DFT results

amorphous InGaZnO4 with 6.9 OH per nm², In atom (in C10H14InO4; bonded to 4 O, and to 2 O of the surface) of the adsorbed product of the step O-H* + In(acac)3 → O-In(acac)2* + Hacac, coverage 0.86 per nm² by PBEsol ΔSCF on r2SCAN+rVV10 geometries (remark: its lab check passed, but had no case like this; one small patch, and a learned potential made the glass; the surface is metastable, as it has a lower form; the product may have lower forms) -> indium 3d5/2 core-electron binding energy shift (ΔCEBE) from the same level in the substrate 0.54 eV